DFT results

We ran PET-OMAD-S (machine-learned potential) on MgZr2N3Cl (P4/mmm, #123) and found that its enthalpy of formation is -1.6 eV atom⁻¹. We ran DFT (PBE) on Zr3Si3N8 (R3) (remark: doubtful: it includes the strain energy of another functional's geometry) and found that its enthalpy of formation is -1.1 eV atom⁻¹.